Computed values

At the DFT-HSE06 level, CuFeRhO₄ (space group C222₁) shows a theoretical band gap of 1.9 eV.
According to DFT-r2SCAN, SrNiCu₃ (space group Cmcm) has a theoretical band gap of 0.0 eV.
At the DFT-HSE06 level, TlAgScCl₆ (space group C2) shows a theoretical band gap of 1.1 eV.
According to DFT-HSE06, K₂EuTa₂O₇ (space group I4/mmm) has a theoretical band gap of 0.7 eV.
At the DFT-HSE06 level, CsTc₃Se₄Br₂ (space group P2₁/c) shows a theoretical band gap of 1.6 eV.
At the DFT-HSE06 level, Tl₂CoCl₂F₂ (space group C2/m) shows a theoretical band gap of 4.2 eV.
According to DFT-HSE06, SrRuO₃ (space group C222₁) has a theoretical band gap of 0.7 eV. In experiments on SrRuO3 (Pnma), the band gap is 0 eV (a metal, no gap).
According to DFT-HSE06, CaH4P2O8 (space group P-1) has a theoretical band gap of 7.0 eV.
At the DFT-HSE06 level, Sr₂EuTaO₆ (space group R3̄) shows a theoretical band gap of 3.9 eV.
According to r²SCAN+U+rVV10, NaTl₂TiBr₆ (space group P1̄) has a theoretical band gap of 1.5 eV.
According to DFT-r2SCAN, KTl2F8 (space group C2/m) has a theoretical band gap of 1.6 eV.
According to r²SCAN+rVV10, Ba₄InI₂Br (space group P2/m) has a theoretical band gap of 0.0 eV.